Simulation summary

With r2SCAN-D4//ωB97X-D3(BJ), we obtain for the gas-phase electron-impact dissociative ionization OCH$_2$CF$_3$ + e⁻ → CF$_3$CH$_2$⁺ (rearranged) + O + 2e⁻ (parent molecule: 2,2,2-trifluoroethoxyl radical) (remark: not checked against measurements) a thermodynamic energy threshold E$_{thr}$ at 0 K of 12.95 eV.
Calculations on the Cl⁻ + WO$_2$Cl⁺ ion-pair channel of gas-phase WO$_2$Cl$_2$ under electron impact with ωB97M-V//ωB97X-D3(BJ) (remark: not checked against measurements) yield a thermodynamic energy threshold E$_{thr}$ at 0 K of 10.55 eV.
With PBE0-D3(BJ)//ωB97X-D3(BJ), we obtain for the reaction ReOCl$_2$(g) + e⁻ → ReCl$_2$⁺(g) + O(g) + 2e⁻ (remark: not checked against measurements) a thermodynamic energy threshold E$_{thr}$ at 0 K of 15.10 eV.
With r2SCAN-D4//ωB97X-D3(BJ), we obtain for the gas-phase ion-pair formation e⁻ + CH2NH2 → CH2=NH⁺ + H⁻ + e⁻ (parent molecule: aminomethyl radical) (remark: not checked against measurements) a thermodynamic energy threshold E$_{thr}$ at 0 K of 10.73 eV.
With ωB97M-V//ωB97X-D3(BJ), we obtain for the gas-phase dissociative ionization e⁻ + Ru(C6H6)(C4H6) → Ru(C6H6)⁺ + 1,3-C4H6 + 2 e⁻ (ligand: butadiene) (remark: not checked against measurements) a thermodynamic energy threshold E$_{thr}$ at 0 K of 9.50 eV.
With ωB97M-V//ωB97X-D3(BJ), we obtain for the gas-phase ion-pair formation e⁻ + Mo(OMe) → Mo⁺ + OCH3⁻ + e⁻ (remark: not checked against measurements) a thermodynamic energy threshold E$_{thr}$ at 0 K of 8.46 eV.
Calculations on the SiCl$_2$(NH$_2$)⁻ + Cl dissociation channel of electron attachment to an isolated SiCl$_3$(NH$_2$) molecule with CCSD(T)//ωB97X-D3(BJ) (remark: not checked against measurements) yield a thermodynamic energy threshold E$_{thr}$ at 0 K of 2.51 eV.
With CCSD(T)//ωB97X-D3(BJ), we obtain for the gas-phase ion-pair formation e⁻ + Se(OMe)2 → Se(OMe)⁻ + OCH3⁺ (rearranged) + e⁻ (remark: not checked against measurements) a thermodynamic energy threshold E$_{thr}$ at 0 K of 7.79 eV.
Calculations on the ionizing collision of an electron with a free ZnCl$_2$(PH$_3$) molecule producing ZnCl(PH$_3$) + Cl⁺ + 2e with B2GP-PLYP-D3(BJ)//ωB97X-D3(BJ) (remark: not checked against measurements) yield a thermodynamic energy threshold E$_{thr}$ at 0 K of 17.39 eV.
With ωB97M-V//ωB97X-D3(BJ), we obtain for the Br⁻ + PtBr$_3$⁺ ion-pair channel of gas-phase PtBr$_4$ under electron impact (remark: not checked against measurements; a ground state's spin is unsure) a thermodynamic energy threshold E$_{thr}$ at 0 K of 7.78 eV.
Calculations on the gas-phase ion-pair formation e⁻ + SiMe3(OtBu) → SiMe2(OtBu)⁺ + CH3⁻ + e⁻ with B2GP-PLYP-D3(BJ)//ωB97X-D3(BJ) (remark: not checked against measurements) yield a thermodynamic energy threshold E$_{thr}$ at 0 K of 9.58 eV.
Calculations on the gas-phase DEA reaction NbH$_5$ + e⁻ → NbH$_4$ + H⁻ with B2GP-PLYP-D3(BJ)//ωB97X-D3(BJ) (remark: not checked against measurements) yield a thermodynamic energy threshold E$_{thr}$ at 0 K of 1.79 eV.
With r2SCAN-D4//ωB97X-D3(BJ), we obtain for the gas-phase dissociative electron attachment e⁻ + MoMeCl4 → MoMeCl3⁻ + Cl (remark: not checked against measurements) a thermodynamic energy threshold E$_{thr}$ at 0 K of 0.19 eV.
Calculations on the reaction CH$_2$OH(g) + e⁻ → CH$_2$⁻(g) + OH(g) (parent molecule: hydroxymethyl radical) with PBE0-D3(BJ)//ωB97X-D3(BJ) (remark: not checked against measurements) yield a thermodynamic energy threshold E$_{thr}$ at 0 K of 3.98 eV.
Calculations on the gas-phase dissociative electron attachment e⁻ + EtCOMe → CH3CHC(O)CH3⁻ + H (parent molecule: 2-butanone) with CCSD(T)//ωB97X-D3(BJ) (remark: not checked against measurements) yield a thermodynamic energy threshold E$_{thr}$ at 0 K of 2.34 eV.
Calculations on the Cl⁻ + ZrHCl$_2$⁺ ion-pair channel of gas-phase ZrHCl$_3$ under electron impact with PBE0-D3(BJ)//ωB97X-D3(BJ) (remark: not checked against measurements) yield a thermodynamic energy threshold E$_{thr}$ at 0 K of 9.14 eV.
Calculations on the gas-phase dissociative ionization e⁻ + Ta(CH2Ph)Cl4 → Ta(CH2Ph)Cl3⁺ + Cl + 2 e⁻ with PBE0-D3(BJ)//ωB97X-D3(BJ) (remark: not checked against measurements) yield a thermodynamic energy threshold E$_{thr}$ at 0 K of 10.04 eV.
With ωB97M-V//ωB97X-D3(BJ), we obtain for the gas-phase ion-pair formation e⁻ + SbHMe2 → SbMe2⁺ + H⁻ + e⁻ (remark: not checked against measurements) a thermodynamic energy threshold E$_{thr}$ at 0 K of 9.50 eV.
With r2SCAN-D4//ωB97X-D3(BJ), we obtain for the gas-phase dissociative ionization e⁻ + AlH(NH3) → Al(NH3) + H⁺ + 2 e⁻ (remark: not checked against measurements; a structure keeps a stray imaginary mode) a thermodynamic energy threshold E$_{thr}$ at 0 K of 16.55 eV.
With r2SCAN-D4//ωB97X-D3(BJ), we obtain for gas-phase dissociative attachment (e + WCl$_3$(OH) → OH⁻ + WCl$_3$) (remark: not checked against measurements) a thermodynamic energy threshold E$_{thr}$ at 0 K of 2.62 eV.
With CCSD(T)//ωB97X-D3(BJ), we obtain for the gas-phase dissociative ionization e⁻ + SeH(NH2) → SeH⁺ + NH2 + 2 e⁻ (remark: not checked against measurements) a thermodynamic energy threshold E$_{thr}$ at 0 K of 12.07 eV.
With ωB97M-V//ωB97X-D3(BJ), we obtain for the reaction SiH$_3$(NH$_2$)(g) + e⁻ → SiH$_3$⁺(g) + NH$_2$(g) + 2e⁻ (remark: not checked against measurements) a thermodynamic energy threshold E$_{thr}$ at 0 K of 12.37 eV.
With r2SCAN-D4//ωB97X-D3(BJ), we obtain for the ionizing collision of an electron with a free C$_2$HF$_3$ molecule producing C$_2$F$_3$ + H⁺ + 2e (parent molecule: trifluoroethylene) a thermodynamic energy threshold E$_{thr}$ at 0 K of 18.39 eV.
With B2GP-PLYP-D3(BJ)//ωB97X-D3(BJ), we obtain for the reaction CoCl$_2$(OH$_2$)(g) + e⁻ → CoCl$_2$⁻(g) + H$_2$O(g) (remark: not checked against measurements; spin-contaminated) a thermodynamic energy threshold E$_{thr}$ at 0 K of -1.99 eV.
Calculations on the reaction SiH$_2$(OH)$_2$(g) + e⁻ → SiH(OH)$_2$⁺(g) + H(g) + 2e⁻ with ωB97M-V//ωB97X-D3(BJ) (remark: not checked against measurements) yield a thermodynamic energy threshold E$_{thr}$ at 0 K of 10.76 eV.
Calculations on the gas-phase dissociative ionization e⁻ + RuH3 → RuH2⁺ (rearranged) + H + 2 e⁻ with ωB97M-V//ωB97X-D3(BJ) (remark: not checked against measurements) yield a thermodynamic energy threshold E$_{thr}$ at 0 K of 9.82 eV.
With CCSD(T)//ωB97X-D3(BJ), we obtain for the gas-phase dissociative electron attachment e⁻ + PH(iPr) → PH + iPr⁻ (remark: not checked against measurements) a thermodynamic energy threshold E$_{thr}$ at 0 K of 2.87 eV.
With CCSD(T)//ωB97X-D3(BJ), we obtain for the gas-phase dissociative ionization e⁻ + AlH2(NHtBu) → AlH(NHtBu) + H⁺ + 2 e⁻ (remark: not checked against measurements) a thermodynamic energy threshold E$_{thr}$ at 0 K of 17.24 eV.
With PBE0-D3(BJ)//ωB97X-D3(BJ), we obtain for the gas-phase dissociative ionization e⁻ + Ru(OAc) → Ru⁺ + OAc + 2 e⁻ (remark: not checked against measurements; an atom's spin-orbit lowering may be too small) a thermodynamic energy threshold E$_{thr}$ at 0 K of 10.73 eV.
With r2SCAN-D4//ωB97X-D3(BJ), we obtain for the gas-phase dissociative ionization e⁻ + IrCp(CO) → Ir(CO) + Cp⁺ + 2 e⁻ (remark: not checked against measurements; a ground state's spin is unsure) a thermodynamic energy threshold E$_{thr}$ at 0 K of 11.41 eV.
With B2GP-PLYP-D3(BJ)//ωB97X-D3(BJ), we obtain for the gas-phase dissociative electron attachment e⁻ + Ge(allyl)2 → Ge(allyl) + allyl⁻ (remark: not checked against measurements) a thermodynamic energy threshold E$_{thr}$ at 0 K of 1.60 eV.
With r2SCAN-D4//ωB97X-D3(BJ), we obtain for the gas-phase ion-pair formation e⁻ + GeH2(OMe) → GeH2⁻ + OCH3⁺ (rearranged) + e⁻ (remark: not checked against measurements) a thermodynamic energy threshold E$_{thr}$ at 0 K of 8.81 eV.